According to DFT (PBE), Cd$_2$SeTe (space group P$\bar{4}$m2, No. 115) has a formation energy per atom of -0.52 eV/atom.
According to r2SCAN meta-GGA, TiPtTe4 (space group P2/m) (remark: doubtful: it includes the strain energy of another functional's geometry) has a formation energy per atom of -0.51 eV/atom.
According to r²SCAN+rVV10+SOC, Mo6BC3 (space group Amm2) has a formation energy per atom of 0.09 eV/atom.
At the PBE+U level, V$_3$Ni$_2$MnO$_9$ (space group Cmc2$_1$, No. 36) shows a formation energy per atom of -1.98 eV/atom.